DFT results

675 °C-annealed MoS$_2$ with a WS$_2$ content of 25% and tantalum doping of 10^18.5 cm⁻³ (growth conditions: 1100 °C, anion share 0, 10^−4 bar hydrogen) was studied in our DFT code (r2SCAN) (remark: hydrogen from H2 or its compound with the anion, whichever gives it the lower chemical potential; in holes, at the solubility limit), where its base-10 logarithm of the doping limit per cm³ equals 20.86.

Within VASP (PBEsol with hybrid band edges), 350 °C-annealed GaSb with an AlSb content of 40% and zinc doping of 10^19.33 cm⁻³ (growth conditions: 700 °C, anion share 0.6, 10^−3 bar hydrogen) (remark: in holes, at the solubility limit) is found to have a base-10 logarithm of the doping limit per cm³ of 20.13.

Within our DFT code (r2SCAN), WS$_2$ with Nb impurities at 10^20.3 cm⁻³, grown at 1100 °C under conditions corresponding to 0.85 on a scale from anion-poor (0) to anion-rich (1) (remark: in holes, at the solubility limit) is found to have a base-10 logarithm of the doping limit per cm³ of 20.87.

silicon grown at 900 °C with indium and antimony doping concentrations of 10^18 and 10^19.8 cm⁻³ was studied in our DFT code (r2SCAN) (remark: in holes, at the solubility limit), where its base-10 logarithm of the doping limit per cm³ equals 7.089.

BP with Be impurities at 10^19.8 cm⁻³, grown at 1100 °C under conditions corresponding to 0.25 on a scale from anion-poor (0) to anion-rich (1) was studied in HSE06 (33% exact exchange in cubic BN) defect energies in mass action (remark: in holes, at the solubility limit), where its base-10 logarithm of the doping limit per cm³ equals 18.85.

Within our DFT code (r2SCAN), SnSe with Na impurities at 10^18.25 cm⁻³, grown at 320 °C under conditions corresponding to 1 on a scale from anion-poor (0) to anion-rich (1) (remark: in holes, at the solubility limit) is found to have a base-10 logarithm of the doping limit per cm³ of 19.99.

BAs with Be impurities at 10^18.6 cm⁻³, grown at 900 °C under conditions corresponding to 0.4 on a scale from anion-poor (0) to anion-rich (1) was studied in VASP (PBEsol with hybrid band edges) (remark: in holes, at the solubility limit), where its base-10 logarithm of the doping limit per cm³ equals 19.22.

Within VASP (PBEsol), GaAs:C ([C] = 10^15.5 cm⁻³, growth temperature 550 °C, anion share 0.42) (remark: in holes, at the solubility limit) is found to have a base-10 logarithm of the doping limit per cm³ of 16.40.